According to r²SCAN+rVV10, a (001)-oriented surface of C₁₅H₁₀AgN₅O₄ (P2₁) (H (out of CH) termination above H, C, C (out of CH) and H, from the bulk band edges) has an EA of 2.5 eV.
According to r²SCAN+rVV10, a (001)-oriented surface of PuBr3-type dysprosium trichloride (Cl termination above DyCl, from the bulk band edges) (remark: 4f levels left out) has an EA of 4.2 eV.
According to hybrid DFT (HSE06), the (100) surface of Cd8Te7Se (F-43m) (ending in half a plane of Cd over 4 Te, from the bulk band edges) has an EA of 4.1 eV.
According to hybrid DFT (HSE06), a (101)-oriented surface of α-magnesium dihydride (H termination above Mg, from the bulk band edges) has an EA of 2.0 eV.
According to r²SCAN+rVV10, the (101) surface of CH3NH3AsO2·H2O (P21) (ending in 2 H over O, from the bulk band edges) has an EA of 0.7 eV.
At the DFT (r2SCAN) level, a (111)-oriented surface of magnesium cobalt sulfide (Fd3̄m) (half a layer of Co termination above Mg, from the bulk band edges) shows an EA of 3.2 eV.
According to hybrid DFT (HSE06), a (001)-oriented surface of Eu₂PdH₄ (Pnma) (EuPdH termination above H, from the bulk band edges) has an EA of 1.7 eV.
According to hybrid DFT (HSE06), a (101̄7)-oriented surface of α-barium metaborate (O termination above O (out of BO), B, BaO₂, B (out of BO) and 2 O, from the bulk band edges) has an EA of 1.4 eV.
According to hybrid DFT (HSE06), a (111)-oriented surface of C₂₈H₂₈CuN₁₄ (P1̄) (H termination above N (out of C₂HN₂), C, H (out of CH), C, HN₂, C (out of CH), CHN, H, H, H, C₂HN (out of C₂HN₂), CH, CH₃ and C₂H₂, from the bulk band edges) has an EA of 2.8 eV.
At the hybrid DFT (HSE06) level, a (010)-oriented surface of Al₂SnS₄ (Cccm) (half a layer of Sn termination above S, from the bulk band edges) shows an EA of 3.1 eV.
According to hybrid DFT (HSE06), a (001)-oriented surface of orthorhombic potassium cadmium trifluoride (Pnma) (2 F termination above F, from the bulk band edges) has an EA of 2.9 eV.
According to hybrid DFT (HSE06), a (101)-oriented surface of ordered ZnSn₀.₅Ge₀.₅P₂ (I4̄) (P termination above Zn, P and Ge, from the bulk band edges) has an EA of 3.5 eV.
At the hybrid DFT (HSE06) level, a (100)-oriented surface of iron trigallide (P4₂/mnm) (half a layer of Ga termination above FeGa₂, from the bulk band edges) shows an EA of 3.7 eV.
At the r²SCAN+rVV10 level, a (101)-oriented surface of CuCd₂GaSe₄ (I4̄2m) (half a layer of Cu termination above Se, from the bulk band edges) shows an EA of 4.8 eV.
At the DFT (r2SCAN) level, a (111̄)-oriented surface of ordered ZnSiSb₀.₅As₁.₅ (C2) (ZnSiSbAs termination above SiAs, from the bulk band edges) shows an EA of 4.0 eV.
According to DFT (r2SCAN), a (311)-oriented surface of rock-salt magnesium selenide (Fm3̄m) (half a layer of Se termination above Mg, from the bulk band edges) has an EA of 3.6 eV.
At the hybrid DFT (HSE06) level, a (010)-oriented surface of IGZO (Cmcm) (2 O termination above ZnGa, from the bulk band edges) shows an EA of 6.5 eV.
According to DFT (r2SCAN), a (001)-oriented surface of Sr₂Al₆O₁₁ (Pnnm) (2 O (out of AlO₄) termination above Al₂O₂, from the bulk band edges) has an EA of 2.0 eV.
According to hybrid DFT (HSE06), a (101)-oriented surface of C₃H₄KN₃OS₃ (P1̄) (NS₃ termination above C₃H₃N, from the bulk band edges) has an EA of 3.2 eV.
At the hybrid DFT (HSE06) level, a (010)-oriented surface of Zn₂SiO₅ (Imm2) (2 O termination above 2 Zn, from the bulk band edges) shows an EA of 3.8 eV.
According to DFT (r2SCAN), a (111)-oriented surface of ordered Hf₀.₅Zr₀.₅O₂ (P4/nbm) (O termination above 2 O, from the bulk band edges) has an EA of 3.2 eV.
At the hybrid DFT (HSE06) level, a (001)-oriented surface of diantimony trisulfide (C2/m) (S termination above Sb, from the bulk band edges) shows an EA of 4.5 eV.
According to hybrid DFT (HSE06), a (210)-oriented surface of K₂NaMoF₆ (Fm3̄m) (half a layer of K₂F₂ termination above NaMoF₄, from the bulk band edges) has an EA of -0.3 eV.
According to hybrid DFT (HSE06), a (101̄0)-oriented surface of BaMg₂FeH₈ (P3̄m1) (MgH₂ termination above 2 H, from the bulk band edges) has an EA of 1.8 eV.